Calculated properties

HSE gives ordered Rb0.5K0.5SrSb [P4mm, no. 99] a calculated band gap of 1.73 eV.